Computed values

r²SCAN run on Ca2LuWO6 (C2/m) finished: DOS within ~0.2 eV of E_F = 0.450 states/eV per atom
LAK run on intermetallic NbMo2 (No. 129) finished: DOS within ~0.2 eV of E_F = 0.463 states/eV per atom
LDA run on potassium zirconium tantalum oxide (K2ZrTaO6) (No. 225) finished: DOS within ~0.2 eV of E_F = 0.497 states/eV per atom
r²SCAN run on intermetallic BaSrAg2Zn2 (No. 164) (remark: doubtful) finished: DOS within ~0.2 eV of E_F = 0.625 states/eV per atom
r2SCAN+SOC run on intermetallic HfCu2Zn (No. 123) finished: DOS within ~0.2 eV of E_F = 0.760 states/eV per atom
OFR2 run on Ti (No. 70) finished: DOS within ~0.2 eV of E_F = 2.024 states/eV per atom, average Fermi velocity = 2.287 10⁵ m/s
optB88-vdW run on L12 Al3Zr, lattice fixed to that of ZrPt3 finished: DOS within ~0.2 eV of E_F = 0.448 states/eV per atom, average Fermi velocity = 7.197 10⁵ m/s
MS0 run on calcium copper oxide (Ca2CuO3) (No. 71), (100) biaxial strain, ε = +2% finished: DOS within ~0.2 eV of E_F = 0.117 states/eV per atom
r²SCAN run on intermetallic Rh7Ga (No. 225), +1.6% [001] uniaxial strain finished: DOS within ~0.2 eV of E_F = 1.017 states/eV per atom, ΔE vs. the undeformed cell = 2.848 meV per atom, uniaxial stress (+ tensile, − compressive) = 4.089 GPa
r2SCAN+rVV10 run on ZrNiCuSi2 (I-4m2), -1.2% uniaxial strain along [100] finished: DOS within ~0.2 eV of E_F = 0.263 states/eV per atom
WC run on ScCu4In (F-43m), +2.4% uniaxial strain along [001] finished: DOS within ~0.2 eV of E_F = 0.117 states/eV per atom
HSE06 run on AsGeLa2Pd2 (No. 187), under 1 GPa pressure finished: DOS within ~0.2 eV of E_F = 0.450 states/eV per atom